Q: What does vdW-DF2 give for TiPtTe4 in No. 10 (under an applied pressure of 2 GPa)?
A: The net spin moment is 0.04 μB/atom.

Q: What does PBE give for YbReMnSb2 in No. 156 (+1.5% strain along [0001], no Poisson relaxation) (remark: 4f moments left out)?
A: The net spin moment is 0.46 μB/atom.

Task: estimate the PBEsol result for La2MnFeO6 in R-3 (remark: not the ground state).
Answer: net spin moment 0.10 μB/atom

Task: estimate the LDA (VWN) result for SnReS4 in P3m1 (at 1.5 GPa).
Answer: net spin moment 0.11 μB/atom